DFT results

[r2SCAN] V_O with added N near the a-SiO2/a-InGaZnO4 interface (model 2), d_int = 6.6 Å (in a-InGaZnO4, from interface #1) (remark: one site in one model; a nearby site is lower; a lower state of another sort isn't counted; a lower structure may be missing; includes a wider rearrangement of the stack; not checked against measurements): binding energy with respect to atomic N (positive = exothermic binding), q = +2 → +2 = 3.69 eV